{"compound": "hydrogen interstitial near the interface between monoclinic HfO2(001) and amorphous SiO2", "system": "1.5 Å into the amorphous SiO2 from interface 1, bonded to 1 O at charge +1, bonded to 1 Hf + 1 Si at charge -1", "method": "TASK", "remark": "one site in one model; the same calculation in HSE06 missed its lab check", "E(+1/-1) − Ev, m-HfO2 [eV]": 3.58}